r2SCAN+rVV10 predicts that Co$_5$Fe (Cmmm, orthorhombic) has an E$_f$ of -0.04 eV atom⁻¹.

GGA-PBEsol gives Cd4ZnSe3STe (C2) (C2 order with 50% unlike pairs) (remark: doubtful: it relaxed to a cell whose proportions differ from the given one's by over 8%) an E$_f$ of -0.53 eV atom⁻¹.

MS-B86bl gives TaPd$_7$ (Fm-3m, cubic) an E$_f$ of -0.28 eV atom⁻¹.

r²SCAN gives NaRhS$_2$ (R-3m, rhombohedral) an E$_f$ of -0.94 eV atom⁻¹.

GGA-PBEsol gives Ba$_2$SnO$_2$S$_2$ (P2$_1$/m, monoclinic) an E$_f$ of -1.91 eV atom⁻¹.

SevenNet-l3i5 (machine-learned potential) gives In$_3$Ga$_4$P$_4$As$_3$ (R3m, rhombohedral) an E$_f$ of -0.29 eV atom⁻¹.

SevenNet-0 (machine-learned potential) predicts that Sn$_3$Zn$_3$Se$_5$Te (P3m1, trigonal) has an E$_f$ of -0.46 eV atom⁻¹.

r2SCAN-L predicts that MnFeSe$_2$F$_2$ (Pm, monoclinic) (remark: doubtful: it includes the strain energy of another functional's geometry) has an E$_f$ of -1.17 eV atom⁻¹.

r2SCAN-L gives Ti4Fe (I4/m) (remark: doubtful: it includes the strain energy of another functional's geometry) an E$_f$ of -0.12 eV atom⁻¹.

GGA-PBEsol predicts that NaAgGaAlO$_4$ (C2, monoclinic) has an E$_f$ of -1.92 eV atom⁻¹.

r²SCAN predicts that Zr$_3$TaSn$_2$ (P-3m1, trigonal) has an E$_f$ of -0.38 eV atom⁻¹.

vdW-DF3-opt2 gives Ta$_2$WS$_4$Se$_2$ (P3m1, trigonal) an E$_f$ of -0.99 eV atom⁻¹.